Calculated properties

monoclinic P21/c Hf₀.₅Zr₀.₅O₂ co-doped with Ca (6.25%) and W (6.25%) on the cation sublattice, stress-free, Hf₁₄Zr₁₄Ca₂W₂O₆₄ SQS supercell, one configuration; DFT (LDA) (remark: not checked against measurements); mean optical permittivity: 5.26
gaseous PH, name: phosphorus monohydride; ωB97M-V without VV10//ωB97X-D3(BJ) (remark: not checked against measurements); mean static electronic polarizability: 4.28 Å³
Al(CH₃)F₂* → AlF₂* + CH₃* step on the Al-terminated (110) facet of γ-TiAl; r²SCAN+rVV10//rev-vdW-DF2 (remark: the same calculation in rev-vdW-DF2 missed its lab check; only an estimate, as no saddle converged; the slab's lower magnetic state isn't used); activation barrier from the adsorbed reactant: 0.88 eV; energy of the transition state relative to the gas-phase reactant: -1.30 eV
SiH₂Cl/Ir(111); r²SCAN+rVV10//rev-vdW-DF2 (remark: the same calculation in rev-vdW-DF2 missed its lab check); formation energy (against SiH4(g), HCl(g) and H2(g)): -2.68 eV
I41/amd TiO₂ (anatase) as a freestanding (001) slab 6 cation layers thick, 2×2 cell, with 1 × (O replaced by 2 Cl) on each face per 57 Å² cell; r²SCAN+rVV10 (remark: not checked against measurements); mean bond length in cation layer 1 (counted from the surface, mean of both faces): 1.930 Å; mean bond length in cation layer 2 (counted from the surface, mean of both faces): 1.941 Å; mean bond length in cation layer 3 (counted from the surface, mean of both faces): 1.945 Å
Si(100)-(2×1) with 0.5 ML OH and 0.5 ML H, one of each per dimer, every OH on the same side of the dimer row, reaction O-H* + SiH2(NEt2)2 → O-SiH2(NEt2)* + HNEt2 (first ligand exchange), 1.18 nm² slab cell; HSE06-D3(BJ)//r²SCAN+rVV10 (remark: not checked against measurements); adsorption energy before reaction (negative if bound): -0.90 eV; reaction energy (from the separated reactants to the separated products): -0.95 eV; reaction energy (from the separated reactants to the separated products, at the best site found): -1.13 eV; reaction energy (from the separated reactants to the adsorbed products, before desorption): -1.45 eV; desorption energy of the gaseous product: 0.51 eV
α-quartz SiO₂ in P3₂21, trigonal, iridium interstitial (Irᵢ), charge +1, spin 1, about C2 symmetry, nucleus: O with 2 Si at 1.61 to 1.62 Å, 3.59 Å from the atom with the most spin, mean of 2 alike; PBEsol on HSE06 geometries; isotropic ¹⁷O hyperfine coupling a: -0.93 MHz; axial ¹⁷O hyperfine coupling b (A∥ = a + 2b): -0.31 MHz; quadrupole coupling eQVzz/h of ¹⁷O: -5.07 MHz; net spin on the atom (in its Voronoi cell): 0.004 electrons
transfer of one H atom from adsorbed Cp to the Si-terminated CoSi₂(111) surface to leave adsorbed cyclo[CCHCHCHCH]; harmonic transition-state theory on RPBE//rev-vdW-DF2; log10 of the forward rate constant in s⁻¹ (200 °C): 7.9; log10 of the forward rate constant in s⁻¹ (300 °C): 9.0; log10 of the forward rate constant in s⁻¹ (400 °C): 9.7; log10 of the backward rate constant in s⁻¹ (300 °C, per site at unit coverages): 6.5
gas-phase reaction LaCp2(NH2) → LaCp2 + NH2; a collision-limit estimate on PBE0-D3(BJ) (remark: not checked against measurements); log10 of an upper bound on the high-pressure rate constant in s⁻¹ (200 °C): -25.3; log10 of an upper bound on the high-pressure rate constant in s⁻¹ (300 °C): -18.0; log10 of an upper bound on the high-pressure rate constant in s⁻¹ (400 °C): -12.9
chlorine adatom on the clean GaAs (110) surface, θ = 0.74 nm⁻²; RPBE-D3//r²SCAN+rVV10 (remark: the same calculation in r2SCAN+rVV10 missed its lab check); adsorption energy (negative if bound): -2.52 eV; adsorption energy (against half a free Cl2 molecule): -1.23 eV
the gas-phase ion-pair formation e⁻ + Rh(NH2)(chd) → Rh(chd)⁺ + NH2⁻ + e⁻, chd: 1,3-cyclohexadiene; ωB97M-V//ωB97X-D3(BJ) (remark: not checked against measurements); thermochemical threshold energy at 0 K: 8.55 eV
low-density amorphous structure of InGaZnO₄ at 4.75 grams per cubic centimetre, Ga atom (bonded to 4 O at 1.81 to 1.88 Å), non-defective cell, melt-quench realization 8; HSE06 on r²SCAN geometries (remark: such values missed their lab check; a learned potential made the glass); quadrupole coupling C_Q of ⁷¹Ga: 19.8 MHz
clean (0001)-oriented α-Al₂O₃ surface, surface Al atom (bonded to 3 O, and to C of the adsorbate; 0.3 Å above the adsorbate-free surface's top heavy atom) beside intact adsorbed thiophene, θ = 0.73 nm⁻²; r²SCAN ΔSCF on r²SCAN+rVV10 geometries (remark: its lab check passed, but had no case like this); core-level Al 2p3/2 binding-energy shift (relative to the substrate's own line): -0.18 eV; initial-state part of the Al 2p3/2 shift (relative to the substrate's own line): -0.36 eV; final-state (screening) part of the Al 2p3/2 shift (relative to the substrate's own line): 0.18 eV
CH₂CHCH on the Al/Ir-terminated (110) surface of IrAl; optB88-vdW//rev-vdW-DF2 (remark: the same calculation in rev-vdW-DF2 missed its lab check); formation energy (against CH4(g) and H2(g)): 2.85 eV
one H atom on free-standing monolayer 1H-WS2 with one S vacancy in the upper face; HSE06-D3(BJ) on r²SCAN+rVV10 geometries (remark: barely checked against measurements); binding energy (at its deepest site, against the free atom, positive if bound): 2.57 eV; energy relative to ½ H2 (at its deepest site): -0.31 eV
loss of one F atom from adsorbed SiH₂F to the Rh(211) surface, leaving SiH₂* and F*; rev-vdW-DF2 (remark: this method missed its lab check; a bond is so stretched that an adsorbate may be little more than its pieces; only an estimate, as no saddle converged); activation barrier from the adsorbed reactant: 1.15 eV
K adatom on a free-standing 1H-MoSe₂ monolayer containing a single top-layer Se vacancy, adatom arriving from the upper side, at its relaxed position, 80-atom periodic layer; HSE06+rVV10 on r²SCAN+rVV10 geometries; highest filled level relative to the vacuum (on the atom's side): -4.84 eV; lowest empty level relative to the vacuum (on the atom's side): -3.58 eV
β-Si₃N₄(0001) functionalized with NH₂ at 6.0/nm² and NH at 6.0/nm², band of the symmetric N-H stretch of hydrogen-bonded NH2 bonded to Hf and Si (one mode per cell) at the reacting site after the step N-H* + Hf(OMe)4 → N-Hf(OMe)3* + MeOH, lateral cell size 1.5 nm²; r²SCAN+rVV10 (remark: such values missed their lab check in r2SCAN+rVV10; the product may have lower forms; rough for a hydrogen-bonded group); anharmonic wavenumber (Morse estimate): 3236 cm-1
amorphous oxide with a metal composition of In:Ga:Zn = 1:1:2, H atom (neighbours Zn at 1.69 Å (which has 3 O), In at 1.90 Å (4 O); nearest O at 2.60 and 2.60 Å) at interstitial H (charge -1; as H on metal; nearest metals Zn at 1.7 Å, In at 1.9 Å, Ga at 2.9 Å, Zn at 3.4 Å and Zn at 3.5 Å); DFT (r2SCAN) (remark: such values missed their lab check, which had only other elements; a learned potential made the glass; usually not the lowest form at this charge; the sign means little, as η is near 1); quadrupole coupling C_Q of ²H: 0.040 MHz; field-gradient asymmetry η: 0.91
4H-SiC in P6₃mc, hexagonal, hydrogen interstitial complexed with substitutional oxygen on the carbon site (Hᵢ–O_C), 4H polytype, charge 0, spin 1/2, on the quasi-cubic site of C, about C1 symmetry, nucleus: C with 4 Si at 1.88 to 1.89 Å, 4.66 Å from the atom with the most spin; hybrid DFT (HSE06) (remark: this charge is never the stable one; rough, as it's sensitive to the k-mesh); isotropic ¹³C hyperfine coupling a: 16.0 MHz; axial ¹³C hyperfine coupling b (A∥ = a + 2b): 1.39 MHz
gas-phase DI process e⁻ + PtBr₂(CO)₂ → 2e⁻ + PtBr₂(CO)⁺ + CO; PBE0-D3(BJ)//ωB97X-D3(BJ) (remark: not checked against measurements); thermochemical threshold energy at 0 K: 11.10 eV
SiBr3I adsorbed on Si-terminated hexagonal MoSi2(10-11); RPBE//rev-vdW-DF2 (remark: the same calculation in rev-vdW-DF2 missed its lab check); adsorption energy (negative if bound): 0.29 eV; formation energy (against HBr(g), SiH4(g), HI(g) and H2(g)): -2.26 eV
antipolar o-HfO₂ (Pbca), coherent with the (001) plane of the polar phase at -3% biaxial strain, in its own most stable orientation; HSE06 on r²SCAN+rVV10 geometries (remark: not checked against measurements); highest filled level relative to the polar Pca21 film's (aligned at the anions): -0.27 eV; lowest empty level relative to the polar Pca21 film's (aligned at the anions): -0.25 eV
monoclinic (P21/c) Hf0.5Zr0.5O2 with Al on 3.12% of the cation sites and Ta on 3.12% of the cation sites, stress-free, one quasi-random Hf15Zr15AlTaO64 cell; hybrid DFT (HSE06); mean static permittivity (at fixed strain): 18.5; lowest principal static permittivity (at fixed strain): 15.6; middle principal static permittivity (at fixed strain): 19.0; highest principal static permittivity (at fixed strain): 20.7
W_Pt defect 4.0 Å beneath the Si-terminated (011) surface of PtSi, lattice parameters b < a < c; RPBE on rescaled rev-vdW-DF2 geometries (remark: the same calculation in rev-vdW-DF2 missed its lab check on pure metals); substitution energy (W taken from solid W, Pt returned to solid Pt): 1.50 eV
pseudomorphic Ti overlayer on Fe(100), film thickness of 3 monolayers; r²SCAN+rVV10; work function: 4.09 eV; shortest distance from the first layer to substrate Fe: 2.59 Å; magnitude of the top layer's Hirshfeld spin moment per atom: 0.79 μB; top layer's d-band centre relative to the Fermi level: 1.16 eV
the reaction Mo(NH3)I* → Mo(NH2)I* + H* on Mo/N-terminated β-Mo2N(001); RPBE//rev-vdW-DF2 (remark: this method puts whole depositions too far uphill; the program warned about an electronic state); reaction energy (each species adsorbed separately): -0.69 eV
one He atom on free-standing graphene with a divacancy whose 4 rim atoms are replaced by O, at the transition state for passing through; r²SCAN+rVV10; harmonic wavenumber of the guest with the sheet held still (highest mode): 856 cm-1; harmonic wavenumber of the guest with the sheet held still (2nd highest mode): 726 cm-1; imaginary wavenumber along the path with the sheet held still: 432 cm-1
the aqueous equilibrium [La(H2O)9]³⁺ + F⁻ ⇌ [LaF(H2O)8]²⁺ + H2O; PBE0-D3(BJ)/SMD//B3LYP-D4 with no outer waters (remark: the same calculation in ωB97M-V/SMD missed its lab check; the method's mean absolute error on like measurements is 8.8 log units); log10 of the binding constant at 25 °C: 14.6
AlCl3 adsorbed on bare Ge(111), with adatoms and rest atoms (2×2), coverage 0.60 per nm², intact; r²SCAN+rVV10; net Bader charge on the adsorbate: -0.14 e; vacuum level shift on adsorption: 0.86 eV
gaseous CHCl, name: chloromethylene; r²SCAN-D4//ωB97X-D3(BJ) (remark: a ground state's spin is unsure); adiabatic ionization energy: 9.09 eV
clean W(110) surface, reaction HfI4 → HfI3* + I* at a full inhibitor layer of 3-hexyne (bound by hexyne → C6H9* + ½ H2; 3.4 per nm²), less one molecule per cell,, surface cell area 1.48 nm², p = 10 Pa; transition-state theory on rev-vdW-DF2//r²SCAN+rVV10 (remark: not checked against measurements; an unconfirmed saddle; with estimated vibrations); log10 of the reverse rate constant in s⁻¹ (250 °C): 10.7; log10 of the reaction probability per collision (250 °C): 0.0